Task: estimate the HSE06 result for olivine LiNiPO4.
Answer: highest Γ-point phonon frequency including LO-TO splitting 1194 cm^-1

Q: What does vdW-DF-cx give for LiTi2O4 spinel (remark: the same as without the splitting, since it is a metal in vdW-DF-cx)?
A: The highest Γ-point phonon frequency including LO-TO splitting is 629 cm^-1.